PBE0-D3(BJ)//ωB97X-D3(BJ) run on gaseous NiO, name: nickel monoxide (remark: not checked against measurements; a ground state's spin is unsure) finished: adiabatic electron affinity = 1.46 eV, vertical detachment energy (VDE) of the anion = 1.52 eV
B2GP-PLYP-D3(BJ)//ωB97X-D3(BJ) run on gaseous SnMe3(CF3), name: trimethyl(trifluoromethyl)tin (remark: not checked against measurements; the ion is at best metastable; a dipole-bound anion wouldn't show in this basis) finished: adiabatic electron affinity = -0.13 eV
PBE0-D3(BJ)//ωB97X-D3(BJ) run on gaseous Ni(CO)3(PF3), name: tricarbonyl(trifluorophosphine)nickel (remark: not checked against measurements) finished: adiabatic electron affinity = 0.41 eV, vertical detachment energy (VDE) of the anion = 2.83 eV
PBE0-D3(BJ)//ωB97X-D3(BJ) run on gaseous CuCp(NH3), name: ammine(cyclopentadienyl)copper (remark: not checked against measurements; more diffuse functions might bind the anion more) finished: adiabatic electron affinity = 0.25 eV, vertical detachment energy (VDE) of the anion = 0.26 eV
PBE0-D3(BJ)//ωB97X-D3(BJ) run on gaseous C3F6, name: hexafluoropropene (remark: this method's mean absolute error is over its lab check's limit) finished: adiabatic electron affinity = 0.30 eV
ωB97M-V//ωB97X-D3(BJ) run on gaseous Ru(OMe)3, name: trimethoxoruthenium (remark: not checked against measurements; a ground state's spin is unsure) finished: adiabatic electron affinity = 1.36 eV, vertical detachment energy (VDE) of the anion = 1.94 eV
B2GP-PLYP-D3(BJ)//ωB97X-D3(BJ) run on gaseous Ru(MeCp)(dmpd), name: (2,4-dimethylpentadienyl)(methylcyclopentadienyl)ruthenium (remark: not checked against measurements; the ion is at best metastable) finished: adiabatic electron affinity (AEA) for forming the rearranged anion = -0.69 eV, VDE of the anion after isomerisation = 1.14 eV
B2GP-PLYP-D3(BJ)//ωB97X-D3(BJ) run on gaseous Hf(NMe2)(OMe), name: (dimethylamido)(methoxo)hafnium (remark: not checked against measurements; more diffuse functions might bind the anion more) finished: adiabatic electron affinity = 0.03 eV, vertical detachment energy (VDE) of the anion = 0.19 eV
r2SCAN-D4//ωB97X-D3(BJ) run on gaseous HfCp2(OH), name: bis(cyclopentadienyl)(hydroxo)hafnium (remark: not checked against measurements; more diffuse functions might bind the anion more; the ion is at best metastable) finished: adiabatic electron affinity = 0.02 eV, vertical detachment energy (VDE) of the anion = 0.12 eV
CCSD(T)//ωB97X-D3(BJ) run on gaseous NiCl, name: nickel monochloride (remark: not checked against measurements; a ground state's spin is unsure) finished: adiabatic electron affinity = 1.40 eV
B2GP-PLYP-D3(BJ)//ωB97X-D3(BJ) run on gaseous C2F3I, name: trifluoroiodoethylene (remark: not checked against measurements) finished: adiabatic electron affinity = 0.96 eV, vertical detachment energy (VDE) of the anion = 2.58 eV
CCSD(T)//ωB97X-D3(BJ) run on gaseous LuCl, name: lutetium monochloride (remark: not checked against measurements; includes a large, rough spin-orbit shift; more diffuse functions might bind the anion more) finished: adiabatic electron affinity = 0.38 eV, vertical detachment energy (VDE) of the anion = 0.38 eV
ωB97M-V//ωB97X-D3(BJ) run on gaseous MoMe2, name: dimethylmolybdenum (remark: not checked against measurements; a ground state's spin is unsure) finished: adiabatic electron affinity = 0.53 eV, vertical detachment energy (VDE) of the anion = 1.84 eV
ωB97M-V//ωB97X-D3(BJ) run on gaseous Sn(CH2SiMe3)Cl2, name: dichloro(trimethylsilylmethyl)tin (remark: not checked against measurements) finished: adiabatic electron affinity = 3.19 eV
CCSD(T)//ωB97X-D3(BJ) run on gaseous Si(nPr)F3, name: trifluoro(propyl)silane (remark: the ion is at best metastable; a dipole-bound anion wouldn't show in this basis) finished: adiabatic electron affinity = -1.00 eV
PBE0-D3(BJ)//ωB97X-D3(BJ) run on gaseous RuBr4, name: ruthenium tetrabromide (remark: not checked against measurements; a ground state's spin is unsure) finished: adiabatic electron affinity = 3.90 eV, vertical detachment energy (VDE) of the anion = 4.27 eV
CCSD(T)//ωB97X-D3(BJ) run on gaseous CrS3, name: chromium trisulfide (remark: not checked against measurements) finished: adiabatic electron affinity = 3.68 eV
B2GP-PLYP-D3(BJ)//ωB97X-D3(BJ) run on gaseous Rh(C4H6), name: (butadiene)rhodium (remark: not checked against measurements; a ground state's spin is unsure) finished: adiabatic electron affinity = 0.81 eV, vertical detachment energy (VDE) of the anion = 0.95 eV
r2SCAN-D4//ωB97X-D3(BJ) run on gaseous SiH2Et, name: ethyldihydridosilicon (remark: this method's mean absolute error is over its lab check's limit) finished: adiabatic electron affinity = 1.07 eV
PBE0-D3(BJ)//ωB97X-D3(BJ) run on gaseous GaH2(NH2), name: amidodihydridogallium (remark: not checked against measurements; the ion is at best metastable) finished: adiabatic electron affinity = -0.09 eV, vertical detachment energy (VDE) of the anion = 0.63 eV
r2SCAN-D4//ωB97X-D3(BJ) run on gaseous SeMe(vinyl), name: methyl(vinyl)selenium (remark: not checked against measurements; the ion is at best metastable) finished: electron affinity (adiabatic, anion in loosely held pieces) = -0.25 eV, negative-ion vertical detachment energy (ion made up of loosely held fragments) = 2.17 eV
ωB97M-V//ωB97X-D3(BJ) run on gaseous CoCp(CO)(N2), name: carbonyl(cyclopentadienyl)(dinitrogen)cobalt (remark: not checked against measurements; the double hybrid and the other functionals disagree; a ground state's spin is unsure; spin-contaminated; the ion is at best metastable) finished: adiabatic electron affinity = 0.64 eV
PBE0-D3(BJ)//ωB97X-D3(BJ) run on gaseous AlH2(NMe2), name: (dimethylamido)dihydridoaluminium (remark: not checked against measurements; the ion is at best metastable) finished: adiabatic electron affinity = 0.08 eV, vertical detachment energy (VDE) of the anion = 0.67 eV
ωB97M-V//ωB97X-D3(BJ) run on gaseous SiHCl2I, name: dichloroiodosilane (remark: not checked against measurements) finished: adiabatic electron affinity = 0.93 eV, vertical detachment energy (VDE) of the anion = 2.62 eV